Q: What does transition-state theory on optB88-vdW//r2SCAN+rVV10 give for the reaction [C6H5N]H* + Ru(EtCp)2 → [C6H5N]Ru(EtCp)* + EtCpH (Ru(EtCp)2 = bis(ethylcyclopentadienyl)ruthenium) at a full inhibitor layer of aniline (bound by aniline + OH* → C6H6N* + H2O; 4.6 per nm²) on hydroxylated monoclinic HfO2(-111) slab with a terminal OH density of 2.3 nm⁻² and a bridging OH density of 2.3 nm⁻² (1.31 nm² surface unit cell, gas-phase pressure of 10 Pa) (remark: not checked against measurements; from a constrained structure, not a true saddle; the final products' energy is unknown; with estimated vibrations)?
A: The common logarithm of the net per-site reaction rate in s⁻¹ at 150 °C, competition from other reactions ignored is -118.5, the common logarithm of the net per-site reaction rate in s⁻¹ at 250 °C, competition from other reactions ignored is -96.1 and the common logarithm of the net per-site reaction rate in s⁻¹ at 350 °C, competition from other reactions ignored is -80.8.